DFT results

When In3GaN2As2 (P3m1) is calculated with MACE-MPA-0 (machine-learned potential), the volume is 21 Å³/atom. We ran MACE-MPA-0 (machine-learned potential) on Co2LiNaO4 (P2/m) and found that its volume is 9 Å³/atom. When NbSbCl (R3m) is calculated with optB88-vdW, the volume is 24 Å³/atom. When VTi2CN2 (C2/m) (Immm order) is calculated with GFN1-xTB (tight binding), the volume is 9 Å³/atom. We ran PBE on 3R delafossite YCuO2 and found that its volume is 16 Å³/atom. We ran SevenNet-0 (machine-learned potential) on CoIrSi2 (P2_1) and found that its volume is 12 Å³/atom. We ran PBEsol on Al3Zr4 (P6/mmm) (+1.2% biaxial strain in the (0001) plane) and found that its volume is 20 Å³/atom. When GeTi2O4 (Fd-3m) is calculated with PBE, the volume is 12 Å³/atom.